Calculated properties

According to perturbation theory (r²SCAN), ZrIBr [Pnnm] (temperature: 900, bands: hse06, carriers: holes, doping: 19) has a high-frequency dielectric constant ε_∞ used in the AMSET calculation of 10.0. According to r²SCAN+rVV10, the (111) surface of CdIn6Sb4Se4 [F-43m] has a surface energy of 0.53 J/m2. According to r²SCANh, Li5BaYCdBi2Sb2 [P3m1] has a calculated smallest direct gap of 0.84 eV, a calculated density of 5.70 g/cm^3 and an energy above the lowest-energy combination of other phases of 30 meV/atom. According to r²SCAN, TiV4GeB2 [I4/mcm] has a net magnetization of 0.00 μB per atom.